## Mn$_{5}$Mg$_{2}$STe$_{6}$ (R3m, no. 160)
PBEsol results
remark: not the ground state
largest single-site spin moment (m$_{max}$): 4.426 Bohr magnetons

## Sn5S3Se2 (R-3m)
PBEsol results
remark: without LO-TO splitting
ω$_{max}$(Γ): 222 cm-1

## anatase TiO$_{2}$ (I4$_{1}$/amd, no. 141), +0.8% biaxial strain in the (001) plane
HSE06 results
computed smallest direct gap: 3.857 eV
experimental value: unstrained TiO2 (anatase, I41/amd): smallest direct gap = 3.5 eV

## TiSi2-type TiGe$_{2}$
HSEsol results
lowest q = 0 optical phonon frequency ν$_{opt}$ (minus sign if imaginary): 104.8 cm-1

## PbSrSO$_{6}$ (P312, no. 149)
HISS+SOC results
remark: doubtful
directional harmonic mean hole mass ⟨1/m$_{h}$*⟩⁻¹: 5.949 mₑ

## ScAgCuCd intermetallic (F$\bar{4}$3m, no. 216)
HSE06 results
lowest q = 0 optical phonon frequency ν$_{opt}$ (minus sign if imaginary): 93.64 cm-1

## Ti$_{2}$LaSi$_{2}$N (I4/mmm, no. 139)
PBEsol+DMFT results
largest long-lived d-shell local moment in the paramagnetic state: 0.348 Bohr magnetons
maximum short-time (τ = 0) d-shell moment: 1.702 Bohr magnetons
quasiparticle mass enhancement: 1.306

## TaNbRh$_{2}$In intermetallic (Cmcm, no. 63)
PBEsol results
N(E) within ~0.4 eV of E$_{F}$: 0.779 states/eV per atom
highest Γ-point phonon frequency of the simulation cell: 249.1 cm-1
Ta$_{2}$Rh$_{2}$In–Nb$_{2}$Rh$_{2}$In mixing energy (I4/mmm endmembers as reference): 1.772 meV per atom

## Ba3Al4O9 (R-3m)
HSE06 results
computed electronic band gap: 5.71 eV

## WSTe (P$\bar{3}$m1, no. 164)
optB88-vdW results
lowest q = 0 optical phonon frequency ν$_{opt}$ (minus sign if imaginary): 21.61 cm-1

## CoPt2 (Immm), on the lattice of RhPt2
PET-OMat-S (machine-learned potential) results
lowest q = 0 optical phonon frequency ν$_{opt}$ (minus sign if imaginary): 82.94 cm-1

## NbAg$_{2}$LiSeS$_{3}$ (Cm, no. 8)
vdW-DF3-opt1 results
LiAg$_{2}$NbSe$_{4}$–LiAg$_{2}$NbS$_{4}$ mixing energy (P$\bar{4}$2m endmembers as reference): -2.333 meV per atom